DFT results

Ba2NdSbO6 (R-3), K on Ba's site | r²SCAN with HSE06 band edges (remark: 4f levels left out) | transition level above valence band (0/-1): 0.80 eV | transition level below conduction band (0/-1): 4.92 eV
orthorhombic MgGeO3 (#61), Al_Ge center, site 8c at 0.19 0.03 0.84 | hybrid DFT (HSE06) | transition level above valence band (0/-1): 1.36 eV | transition level below conduction band (0/-1): 3.63 eV
rhombohedral barium vanadium oxide (Ba3V2O8) (#166), Fe_V center | r²SCAN with HSE06 band edges (remark: further charges may be stable) | transition level above valence band (-1/-2): 3.67 eV | transition level below conduction band (-1/-2): 1.72 eV
rhombohedral scandium tungsten oxide (Sc6WO12) (#148), v_Sc center | r²SCAN with HSE06 band edges | transition level above valence band (+3/+2): 0.93 eV | transition level below conduction band (+3/+2): 3.72 eV | transition level above valence band (+2/+1): 1.16 eV | transition level below conduction band (+2/+1): 3.50 eV | transition level above valence band (+1/0): 1.46 eV | transition level below conduction band (+1/0): 3.20 eV
HfO2 (Pca21), Sr on Hf's site next to Zr on Hf's site | DFT (r2SCAN) | transition level above valence band (0/-2): 0.37 eV
tetragonal silver cadmium aluminum telluride (AgCd2AlTe4) (#121), H_i center | hybrid DFT (HSE06) | transition level above valence band (+1/-1): 1.03 eV | transition level below conduction band (+1/-1): 0.80 eV
monoclinic BaWTeO5F2 (#14), Cl_O center, site 4e at 0.27 0.74 0.77 | DD-RSH-CAM | transition level above valence band (+1/0): 3.20 eV | transition level below conduction band (+1/0): 2.70 eV | transition level above valence band (0/-1): 5.75 eV | transition level below conduction band (0/-1): 0.15 eV
orthorhombic Ag3NbSe2S2 (#35), Pm_Ag center, site 4c at 0.25 0.25 0.5 | r²SCAN+rVV10 with HSE06 band edges (remark: further charges may be stable; 4f levels left out) | transition level above valence band (+2/+1): 0.54 eV | transition level below conduction band (+2/+1): 1.74 eV | transition level above valence band (+1/0): 1.27 eV | transition level below conduction band (+1/0): 1.02 eV
chalcopyrite CdSnP2 (#122), v_P center | hybrid DFT (HSE06) | transition level above valence band (+1/0): 0.60 eV | transition level below conduction band (+1/0): 0.60 eV | transition level above valence band (0/-1): 0.87 eV | transition level below conduction band (0/-1): 0.33 eV
monoclinic InSbSe (#8), v_Se center, site 2a at 0.89 0 0.22 | hybrid DFT (HSE06) (remark: further charges may be stable) | transition level above valence band (0/-1): 1.51 eV | transition level below conduction band (0/-1): 0.00 eV
tetragonal rubidium copper titanium sulfide (Rb2Cu2TiS4) (#132), N_S center | hybrid DFT (HSE06) | transition level above valence band (0/-1): 0.96 eV | transition level below conduction band (0/-1): 1.68 eV
orthorhombic intermetallic Ba2ZnBi2 (#72), Zn_Ba center | r²SCAN+rVV10 with HSE06 band edges (remark: further charges may be stable) | transition level above valence band (0/-2): 0.19 eV | transition level below conduction band (0/-2): 0.36 eV
orthorhombic InAsS3 (#62), As_In center | DD-RSH-CAM (remark: further charges may be stable) | transition level above valence band (+2/+1): 0.33 eV | transition level below conduction band (+2/+1): 1.55 eV | transition level above valence band (+1/0): 0.70 eV | transition level below conduction band (+1/0): 1.17 eV
MgCdTe2 (P-4m2), Li on Mg's site | r²SCAN+rVV10 with HSE06 band edges (remark: further charges may be stable) | transition level above valence band (0/-1): 0.41 eV | transition level below conduction band (0/-1): 1.96 eV
orthorhombic Cs3AsS4 (#62), S_i center | hybrid DFT (HSE06) (remark: further charges may be stable) | transition level above valence band (+2/0): 0.54 eV | transition level below conduction band (+2/0): 2.93 eV | transition level above valence band (0/-2): 3.23 eV | transition level below conduction band (0/-2): 0.25 eV
cubic lithium platinum hydride (Li2PtH6) (#225), Pt_i center | hybrid DFT (HSE06) (remark: further charges may be stable) | transition level above valence band (+4/+3): 1.42 eV | transition level below conduction band (+4/+3): 2.48 eV | transition level above valence band (+3/+2): 1.54 eV | transition level below conduction band (+3/+2): 2.36 eV | transition level above valence band (+2/+1): 1.95 eV | transition level below conduction band (+2/+1): 1.94 eV